r2SCAN on HSE06 geometries predicts that a substitutional zinc impurity adjacent to the vacancy in silicon (Si) (charge -2, spin 1, about C3v symmetry, nucleus: Si with 4 Si at 2.35 to 2.37 Å, 2.37 Å from the atom with the most spin, mean of 6 alike) has a net spin within the atom's Voronoi cell of 0.039 electrons.